## IrAs2 (Fdd2)
HSE results
calculated direct band gap: 1.50 eV
calculated E_g (with SOC): 1.02 eV
experiment: IrAs2 (arsenopyrite type, P21/c): optical gap 1.0 eV (powder, 298 K, approximate value, diffuse reflectance)

## In3GaO6 (R-3)
HSE results
calculated direct band gap: 3.08 eV
calculated E_g (with SOC): 3.00 eV

## Cs6Tl2YTe4F23 (C2/m)
HSE results
calculated direct band gap: 3.81 eV

## triclinic ReC₁₂As₃N₁₂F₃₂ (P1)
r²SCAN results
calculated direct band gap: 0.85 eV
calculated E_g (with SOC): 0.85 eV